Computed values

1. Si (silicon), carbon-vacancy pair (C_Si–V_Si), at the lowest point of the migration energy curve: DFT (PBEsol) (remark: a rival form or path lies close; the same calculation in r2SCAN missed its lab check) minimum eigenvalue of the elastic dipole tensor P(q = -1), electron chemical potential at the VBM (positive for a defect that expands the host) -35.2 eV, intermediate principal component of the defect elastic dipole in charge state -1, Fermi energy at the valence-band maximum, positive for a defect that expands the host -21.3 eV, maximum eigenvalue of the elastic dipole tensor P_ij for q = -1 and E_F = E_VBM (positive = expansive) -6.8 eV
2. 4H-silicon carbide, aluminum replacing carbon (Al_C), ground-state configuration in each charge state: hybrid DFT (HSE06) (remark: the same atoms are lower as another defect; not checked against measurements) minimum eigenvalue of the elastic dipole tensor P(q = -1), electron chemical potential at the VBM (positive for a defect that expands the host) 26.7 eV, intermediate principal component of the defect elastic dipole in charge state -1, Fermi energy at the valence-band maximum, positive for a defect that expands the host 26.7 eV, maximum eigenvalue of the elastic dipole tensor P_ij for q = -1 and E_F = E_VBM (positive = expansive) 32.5 eV
3. m-hafnium oxide, tin replacing hafnium (Sn_Hf), ground-state configuration in each charge state: HSEsol (remark: the supercell may bias an open shell's anisotropy; not checked against measurements) minimum eigenvalue of the elastic dipole tensor P(q = +1), electron chemical potential at the VBM (positive for a defect that expands the host) -2.0 eV, intermediate principal component of the defect elastic dipole in charge state +1, Fermi energy at the valence-band maximum, positive for a defect that expands the host 1.3 eV, maximum eigenvalue of the elastic dipole tensor P_ij for q = +1 and E_F = E_VBM (positive = expansive) 2.3 eV
4. wurtzite AlN (P63mc), N on Al's site, in its lowest form at each charge: hybrid DFT (HSE06) (remark: not checked against measurements) minimum eigenvalue of the elastic dipole tensor P(q = +2), electron chemical potential at the VBM (positive for a defect that expands the host) -20.8 eV, intermediate principal component of the defect elastic dipole in charge state +2, Fermi energy at the valence-band maximum, positive for a defect that expands the host -20.8 eV, maximum eigenvalue of the elastic dipole tensor P_ij for q = +2 and E_F = E_VBM (positive = expansive) -2.4 eV
5. alpha-alumina, helium at an interstitial site (He_i), at the lowest point of the migration energy curve: DFT (r2SCAN) (remark: not checked against measurements) lowest eigenvalue of the elastic dipole tensor in charge state 0 (positive for lattice expansion) 4.5 eV, intermediate eigenvalue of the elastic dipole tensor in charge state 0 (positive for lattice expansion) 4.5 eV, largest principal value of the elastic dipole tensor in charge state 0 (positive for lattice expansion) 5.5 eV